Computed values

r2SCAN+rVV10 run on bare W(110), methoxo(methyl)bis(methylcyclopentadienyl)hafnium adsorbed on a full inhibitor layer of butanethiol (bound by BuSH → C4H9S* + ½ H2; 6.1 per nm²), less one molecule per cell,, 1.48 nm² cell (remark: the reference layer relaxed to a lower form) finished: closest H···H contact between the adsorbed molecule and the inhibitor layer = 2.13 Å, height of the precursor Hf atom above the topmost heavy atom of the undisturbed layer = 3.0 Å, Bader charge of the adsorbate = 0.00 e
r2SCAN+rVV10 run on Cu (111), bare, bis(ethylcyclopentadienyl)ruthenium adsorbed on a full inhibitor layer of butyltrihydroxysilane (bound by Si(nBu)(OH)3 → SiC4H11O3* + ½ H2; 5.4 per nm²), less one molecule per cell,, 1.48 nm² cell (remark: the reference layer relaxed to a lower form) finished: closest H···H contact between the adsorbed molecule and the inhibitor layer = 2.27 Å, height of the precursor Ru atom above the topmost heavy atom of the undisturbed layer = 2.4 Å, Bader charge of the adsorbate = 0.01 e